DFT results

r²SCAN, from the Fermi surface gives ScTiPd₃ [#107] an average plasma frequency ωp of 3.84 eV.